Simulation summary

## Sr3BiO6 (#148)
r²SCAN results
unit-cell edge length a: 6.222 angstrom
cell length c: 14.80 angstrom
mass density: 5.700 g/cm³
mean nearest-neighbour distance: 2.215 angstrom
shortest Bi nearest-neighbour distance: 2.102 angstrom
distance from Bi to its farthest first-shell neighbor: 2.102 angstrom

## Lu4CO3 (#65)
r²SCAN results
unit-cell edge length a: 6.707 angstrom
b: 9.473 angstrom
cell length c: 3.361 angstrom
mass density: 11.82 g/cm³
mean nearest-neighbour distance: 2.349 angstrom
shortest O nearest-neighbour distance: 2.369 angstrom